First-principles data

We ran DFT-PBEsol on the band of the symmetric C-H stretch of CH3 bonded to In (2 modes per cell) at the reacting site after the step O-SiMe3* + InMe3 → O-InMe2* + SiMe4 (earlier: SiMe3(NMe2) binds at O-H and loses NMe2 as HNMe2) on SiO2(101) (α-cristobalite, 4.9 single silanols/nm²) (1.6 nm² supercell) (remark: not checked against measurements; another conformer than in r2SCAN+rVV10; the product may have lower forms) and found that its infrared intensity (per cell, field normal to the surface) is 6.7 km/mol.

When the perovskite modification of RbNbO3 (stress-free, space group Amm2, pseudocubic axes a ≤ b ≤ c, single domain at 0 K and fixed strain) is calculated with DFT-PBEsol (remark: the same calculation in r2SCAN+rVV10 missed its lab check; the perovskite cell is probably only metastable; a very soft mode makes the permittivity uncertain along one axis; the soft mode is very sensitive to the pseudopotentials; the cell is polar, so this may be a frozen ferroelectric's response; one mode may be slightly unstable), the static permittivity along a is 1300, the static permittivity along b is 17.6 and the static permittivity along c is 17.6.

When the reaction Rh(acac)(cod)* → Rh(acac)* + cod* on Rh(111) precovered with 5.1 O per nm² (1.57 nm² cell, acac: acetylacetonate, cod: 1,5-cyclooctadiene) is calculated with harmonic transition-state theory on optB88-vdW//rev-vdW-DF2 (remark: the same calculation in rev-vdW-DF2 missed its lab check on clean surfaces' barriers; the barrier may be far too high, as the path may not begin at the reactant's lowest pose; only an estimate, as no saddle converged; may be too fast, as any rise to the separated fragments isn't counted), the log10 of the forward rate constant in s⁻¹ (200 °C) is -6.1, the log10 of the forward rate constant in s⁻¹ (300 °C) is -2.6 and the log10 of the forward rate constant in s⁻¹ (400 °C) is -0.1.

We ran PBEsol on r²SCAN geometries on nickel diffusion via vacancies in cubic ScAl (Pm-3m) (substitutional on the Al site, paired with V_Al) (remark: not checked against measurements) and found that its solute-vacancy binding energy (positive if they attract) is 0.22 eV.

When the reaction Ru(dmpd)2(g) + CH3OH(g) → Ru(s) + 2 Hdmpd(g) + HCHO(g) (Hdmpd: 2,4-dimethyl-1,3-pentadiene, dmpd: 2,4-dimethylpentadienyl) is calculated with ωB97M-V with measured sublimation enthalpies (remark: this method missed its lab check), the reaction enthalpy at 298 K is -0.51 eV.

We ran transition-state theory on r²SCAN+rVV10 on a single W adatom on Mo(110) with Ir in a quarter of its top layer (remark: not checked against measurements; the added element's arrangement is assumed; the prefactor is assumed, and may be tenfold off) and found that its rate per path of exchange with a surface atom (25 °C) is 1.8e-18 s⁻¹, its rate per path of exchange with a surface atom (100 °C) is 2.1e-12 s⁻¹, its rate per path of exchange with a surface atom (250 °C) is 1.7e-05 s⁻¹ and its rate per path of exchange with a surface atom (400 °C) is 0.12 s⁻¹.

When a Ga atom (bonded to 4 O at 1.84 to 1.91 Å) in amorphous In-Ga mixed oxide with a molar In-to-Ga ratio of 2:1 (pristine structure from quench run 6) is calculated with LAK on r²SCAN geometries (remark: such values missed their lab check; a learned potential made the glass), the quadrupole coupling C_Q of ⁷¹Ga is 22.5 MHz.

When the vanadium interstitial in cubic NiSi2 (nickel disilicide) (Fm-3m) is calculated with DFT-r2SCAN (remark: not checked against measurements), the solution energy (against bulk V) is -0.49 eV.

We ran DFT-r2SCAN on a substrate-free layer, 0.71 nm thick, parallel to the (0001) plane of hexagonal WC (tungsten carbide) (P-6m2) (5 atomic layers, W-terminated on both sides, ordered N adlayer of 6.8 atoms/nm² on the top surface, T = 300 K, transport along [1-100]) (remark: not checked against measurements) and found that its ballistic conductance per width is 5.89 G₀/nm, its ballistic conductance per cross-sectional area is 0.643 ×10¹⁵ S/m², its ratio to the bulk's ballistic conductance per area is 2.43, its ratio to the bulk's conductivity (at the same constant relaxation time) is 2.13 and its ratio to the clean film's ballistic conductance (along the same crystal direction) is 1.25.

When strontium at the aluminum position in 2H-aluminum nitride (charge +1, spin 1, about Cs symmetry, nucleus: Sr with 5 N at 2.28 to 2.90 Å, part of the defect, 2.3 Å from the atom with the most spin) is calculated with DFT-HSE06, the quadrupole coupling eQVzz/h of ⁸⁷Sr is -73.4 MHz, the field-gradient asymmetry η is 0.83, the net spin on the atom (in its Voronoi cell) is 0.106 electrons, the net s spin on the atom (in its PAW sphere) is 0.021 electrons, the net p spin on the atom (in its PAW sphere) is 0.044 electrons and the net d spin on the atom (in its PAW sphere) is 0.099 electrons.

We ran HSE06 on r²SCAN geometries on an O atom (bonded to 2 Ga and 2 Zn; 3.94 Å from the defect) at an O vacancy holding one H (charge -1; as H on metal; the missing O was bonded to 3 Ga; nearest metals Ga at 1.5 Å, Ga at 2.0 Å, Zn at 2.7 Å, Ga at 2.8 Å and Zn at 3.4 Å) in amorphous Ga-Zn mixed oxide with a molar Ga-to-Zn ratio of 2:1 (remark: such values missed their lab check; a learned potential made the glass; metals trap two of the electrons) and found that its quadrupole coupling C_Q of ¹⁷O is -3.67 MHz.

When an O atom (bonded to 2 Ga and 1 Zn; 2.91 Å from the defect) at interstitial H (charge +1; as a hydroxyl; nearest metals Ga at 2.4 Å, Zn at 2.6 Å, In at 3.0 Å, Ga at 3.1 Å and Zn at 3.3 Å) in amorphous In-Ga-Zn oxide (In:Ga:Zn = 1:3:2) is calculated with LAK on r²SCAN geometries (remark: such values missed their lab check; a learned potential made the glass), the quadrupole coupling C_Q of ¹⁷O is 4.76 MHz.